Computed values

formula & symmetry & system & method & remark & result & measured \\
\hline
Al2O3/GaN(0001) interface & - & O atom (bonded to 3 Al at 1.77 to 1.84 Å; 3.3 Å into the amorphous Al2O3 from the interface at the N face (000-1) of GaN) in a stack & PBEsol ΔSCF on HSE06 geometries & atoms' shifts narrowly missed their lab check; one small model of the interface; the glass has partly ordered & core-level O 1s binding-energy shift (relative to the mean line inside the amorphous Al2O3) -0.35 eV; initial-state part of the O 1s shift (relative to the mean line inside the amorphous Al2O3) -0.36 eV; final-state (screening) part of the O 1s shift (relative to the mean line inside the amorphous Al2O3) 0.01 eV & - \\
interstitial H at the metastable form of the coincidence interface of Al-terminated θ-CuAl2(001) with N-terminated WC-type TaN(0001) & - & one impurity atom per 1.08 nm², near-coincidence match of 3:15 surface cells, in-plane rotation 15°, misfit accommodated by straining TaN 0.1% and -3.7% & r2SCAN meta-GGA & not checked against measurements; an idealized interface, with no sites tried inside the TaN; the clean interface may be only metastable; a lower structure may exist & segregation energy from an interstitial site in bulk CuAl2 (negative if bound) (most stable site) -0.50 eV & - \\
α-quartz SiO2(0001) surface at a geminal hydroxyl coverage of 9.7 nm⁻² & - & N atom (in C12H31N4W; bonded to C and W; N-C 1.43 Å, N-W 1.76 Å) of reacted W(NtBu)2(NMe2)2 (turned into C12H31N4W (with H from the slab, on O)), adsorbate coverage of 0.70 per nm² & HSE06 ΔSCF on r²SCAN+rVV10 geometries & not checked against measurements; other products may be lower & core-level N 1s binding-energy shift (relative to N bonded to C and W in gaseous W(NtBu)2(NMe2)2) 0.02 eV & - \\
interstitial O at the coincidence interface of tetragonal MoSi2(110) with β-Si3N4(0001) & - & one impurity atom per 0.53 nm², near-coincidence match of 3:1 surface cells, in-plane rotation 29.9°, misfit accommodated by straining Si3N4 3.1% and 2.8% & r2SCAN meta-GGA & not checked against measurements; an idealized interface, with no sites tried inside the Si3N4; the fracture surfaces are metastable & free-surface segregation energy from an interstitial site in bulk MoSi2 (negative if bound) (solute on the MoSi2 fracture surface) -4.63 eV & - \\
In-Ga-Zn oxide (amorphous, 10:1:1 metal atomic ratio) & - & In atom (bonded to 6 O; 3.46 Å from the defect) at interstitial H (charge -1; as H on metal; nearest metals In at 1.7 Å, In at 2.2 Å, Zn at 2.3 Å, Zn at 3.4 Å and In at 3.5 Å) & LAK on r²SCAN geometries & such values missed their lab check, which had only other elements; a learned potential made the glass; usually not the lowest form at this charge; includes a lasting rearrangement of the glass & quadrupole coupling C_Q of ¹¹⁵In 185 MHz & - \\
gas-phase electron-impact dissociative ionization CoCl2(PH3) + e⁻ → PH3⁺ + CoCl2 + 2e⁻ & - & - & CCSD(T)//ωB97X-D3(BJ) & not checked against measurements & thermochemical threshold energy at 0 K 10.48 eV & - \\
aqueous-phase attack of the OH⁻ ion that cleaves the Si–N bond of Si(OH)3-NH2 (a cluster representing silicon nitride) & - & 1 further explicit water, etchant at 1 mol/L, associative path & ωB97M-V/SMD//B3LYP-D4 & this method missed its lab check; with so few waters the separated reactants lie too high, so the etchant seems too reactive; ωB97M-V's Si-N barriers are far below those from measured etch rates & gas-phase electronic part of the Gibbs energy barrier at 25 °C 26.1 kJ/mol; continuum solvation part of the Gibbs energy barrier at 25 °C 21.1 kJ/mol; zero-point part of the Gibbs energy barrier at 25 °C -4.2 kJ/mol; thermal enthalpy part of the Gibbs energy barrier at 25 °C -2.4 kJ/mol; entropic (-TΔS) part of the Gibbs energy barrier at 25 °C 6.0 kJ/mol & - \\
zb-GaN:Mg,Hf with Mg on 25% and Hf on 25% of cation sites & - & stress-free, Ga24Mg12Hf12N48 SQS supercell, one configuration & HSE06 on r²SCAN+rVV10 geometries & this method missed its lab check & computed band gap (counting any defect levels) 2.66 eV & - \\
(130)-oriented ZrSi2 surface & Cmcm & outer planes as cut: Si/Si/ZrSi/Si at depths of 0.0/1.5/1.7/2.7 Å, axes: 3.7 × 14.8 × 3.7 Å & rev-vdW-DF2 & not checked against measurements; the surface reconstructs far from this termination & work function 4.45 eV & ZrSi2 (Cmcm): work function = 3.95 eV \\
solid Ga(C9H19N)(C3HF6O)3 (C9H19N has SMILES CC1(C)CCCC(C)(C)N1, C3HF6O has SMILES [O-]C(C(F)(F)F)C(F)(F)F) & - & hypothetical molecular crystal isostructural with its indium counterpart, space group P21/c, 4 formula units per primitive cell & rev-vdW-DF2 & this method missed its lab check on differences between like compounds; this functional's sublimation energies depend on the pseudopotentials & static sublimation energy (no vibrations) 135.9 kJ/mol; sublimation enthalpy at 298 K (estimated as the static energy minus 2RT) 130.9 kJ/mol; energy to separate the crystal into unrelaxed molecules 141.8 kJ/mol; energy change of a free molecule on relaxing from its shape in the crystal -5.9 kJ/mol & - \\
Si(100)-(2×1):Cl with one Cl per dimer atom & - & reaction B2H6 → B2H5* + H* (opening one of the surface's Si-Si bonds), surface cell area 1.18 nm², p = 10 Pa & transition-state theory on ωB97M-V//r²SCAN+rVV10 & r2SCAN+rVV10 missed its lab check on sticking probabilities; with estimated vibrations & log10 of the rate constant of the reaction from the adsorbed state in s⁻¹ (250 °C) -14.1 & - \\
zincblende GaAs & - & Na_i defect, growth conditions chosen to minimise the dopant's formation energy, Na chemical potential -0.61 eV referenced to the element & r²SCAN with HSE06 band edges & a lower state may be missing; not checked against measurements & formation energy with Fermi level at valence band top (charge +1) 0.55 eV; formation energy with Fermi level in mid gap 1.23 eV & - \\